First-principles data

| compound | symmetry | case | method | energy of formation [eV] |
|---|---|---|---|---|
| MgHgSe<sub>2</sub> | Cm | neutral missing magnesium atom, 36-atom supercell under +2% (10-10) biaxial strain ({211} of the parent cubic lattice), pure-element chemical potentials | MACE-MPA-0 (machine-learned potential) | 3.21 |